Calculated properties

| formula | symmetry | case | method | remark | result | expt. |
|---|---|---|---|---|---|---|
| AlBN2 | R3m | - | DFT (r2SCAN) | - | cell volume per atom 8.2 Å³/atom | - |
| SnSiO4 | I-4 | - | DFT (PBE) | - | cell volume per atom 18.5 Å³/atom | - |
| SrPbTi2O6 | I4mm | on the lattice of BaSrTi2O6 | DFT (PBE) | - | mean distance to the closest neighbouring atom 2.044 Å; mean distance between the lead site and the 12 closest atoms 2.856 Å | - |
| Cs3YBr6 | Fm-3m | at 3 GPa | PBE0 | - | calculated band gap 6.26 eV | - |
| Pt2NiCu9 | P4/mmm | -1% biaxial strain in the (110) plane | DFT (LDA) | - | strain perpendicular to the (110) plane 1.094 % | - |
| GaAlAsSb | P3m1 | - | PBE+D3(BJ) | - | formation energy per atom -0.20 eV per atom | - |
| Pb2Si3 | Cm | - | DFT (PBEsol) | - | formation energy per atom 0.37 eV per atom | - |
| C14 ScFe2 | - | spins ferromagnetic | DFT (PBEsol) | - | average DOS within approximately ±0.4 eV of the Fermi level 0.951 states/eV per atom; degree of spin polarisation around E_F 2.87 %; maximum local spin moment 1.474 μ_B | - |
| CaI2 | - | sheet | rSCAN | doubtful: it includes the strain energy of another functional's geometry | formation energy per atom -2.00 eV per atom | - |
| CoNi3GeSi3 | Pm | +2% biaxial strain in the (010) plane | DFT (r2SCAN) | - | average DOS within approximately ±0.2 eV of the Fermi level 0.282 states/eV per atom; energy relative to the unstrained structure 3.294 meV/atom; half-trace of the in-plane stress tensor (compression negative) 1.984 GPa | - |
| TaNiSi | F-43m | - | SevenNet-0 (machine-learned potential) | - | cell volume per atom 14.9 Å³/atom | - |
| WMoO6 | Pm | - | rev-vdW-DF2 | doubtful | directional harmonic mean hole mass ⟨1/m_h*⟩⁻¹ 1.763 m0 | - |
| Hf4ZrSe10 | P-3m1 | -1.6% biaxial strain in the (0001) plane | r2SCAN+D3(BJ) | - | calculated E_g^dir 1.353 eV | - |
| GaAl5As6 | Pmm2 | - | DFT (PBEsol) | - | ε(0) 12.1 | - |
| TiCoCuAl | P4mm | +1% uniaxial strain along [100], other dimensions held | DFT (PBEsol) | - | average DOS within approximately ±0.2 eV of the Fermi level 0.715 states/eV per atom; average v_F 2.991 10⁵ m/s; energy relative to the unstrained structure 0.929 meV/atom; uniaxial stress σ (positive in tension) 2.313 GPa | - |
| In4AsSb3 | P-4m2 | at 1 GPa | DFT (PBE) | - | a-axis lattice constant 4.595 Å; lattice parameter c 12.87 Å; crystal density 5.497 g/cm³; mean distance to the closest neighbouring atom 2.790 Å; distance from indium to the closest atom in its first coordination shell 2.715 Å; maximum distance from In to its first-shell neighbors 2.837 Å | - |
| Pb3SnO4 | Pm | -2% biaxial strain in the (001) plane | DFT (LDA) | doubtful | directional harmonic mean hole mass ⟨1/m_h*⟩⁻¹ 1.624 m0 | - |
| B2 caesium auride | - | - | DFT (PBEsol) | - | CBM effective mass 0.22 m0 | - |
| GaAl5N6 | Pm | - | DFT (PBEsol) | - | ε(0) 8.7 | - |
| MnFeTi4O8 | F-43m | -2% biaxial strain in the (001) plane | SevenNet-0 (machine-learned potential) | - | energy relative to the unstrained structure 3.040 meV/atom; half-trace of the in-plane stress tensor (compression negative) -2.248 GPa | - |
| HfZrTi2O8 | C222 | - | GLLB-SC | - | calculated band gap 4.39 eV | - |
| ScPb2NbO6 | Amm2 | - | MACE-MPA-0 (machine-learned potential) | - | lowest ω_opt(Γ) (< 0 if imaginary) 42.47 cm^-1 | - |
| Cd6S3Se2Te | Cm | - | DFT (LDA) | - | cell volume per atom 26.5 Å³/atom | - |
| La2Cu2ZnSn | Pc | - | DFT (r2SCAN) | - | average DOS within approximately ±0.4 eV of the Fermi level 0.708 states/eV per atom | - |
| Fe2RuNi2 | R-3m | - | DFT (LDA) | - | average DOS within approximately ±0.2 eV of the Fermi level 1.213 states/eV per atom; degree of spin polarisation around E_F -17.99 %; maximum local spin moment 2.044 μ_B | - |
| Sc2GeSiO7 | Cm | - | DFT (r2SCAN) | - | cell volume per atom 12.0 Å³/atom | - |
| Cd4HgSe5 | I-4 | - | DFT (PBEsol) | - | elastic constant C33 63.35 GPa; elastic constant C44 22.16 GPa | - |
| GeSi7 | P-43m | +2% uniaxial strain along [111] | MACE-MPA-0 (machine-learned potential) | without LO-TO splitting | ω_max(Γ) 406 cm^-1 | - |
| InS (indium(II) sulfide) | P6_3mc | - | PBE+D3(BJ) | - | lowest ω_opt(Γ) (< 0 if imaginary) 14.01 cm^-1 | - |
| hexagonal gadolinium sesquioxide | P-3m1 | +1.6% uniaxial strain along [0001] | DFT (PBE) | - | maximum local spin moment 6.772 μ_B; energy relative to the unstrained structure 1.159 meV/atom; uniaxial stress σ (positive in tension) 1.827 GPa | - |
| anatase hafnium(IV) oxide | I4_1/amd | -0.5% biaxial strain in the (001) plane | DFT (LDA) | - | calculated E_g^dir 4.749 eV | unstrained HfO2 (phase not stated): smallest direct gap = 5.9 eV |
| ZnTe | Cmcm | - | DFT (PBE) | doubtful: it includes the strain energy of another functional's geometry | formation energy per atom -0.14 eV per atom | ZnTe (zincblende (B3), F-43m): formation enthalpy = -120 kJ/mol (298 K) |